Simulation summary

C₂₆H₂₆Cl₄P₂W (#2) was studied in r²SCAN+rVV10, where its formation energy from the elements equals -0.1 eV per atom.
Within HSE06 hybrid DFT, C9H5ClN2OS (P-1) is found to have a calculated minimum direct band gap of 4.27 eV and a calculated Eg (with SOC) of 4.27 eV.